Simulation summary

[r2SCAN] Cd3SnP2Se2 [No. 115]: bulk modulus B = 58 GPa
[r²SCAN+rVV10] La3AsTe3 [No. 62]: bulk modulus B = 49 GPa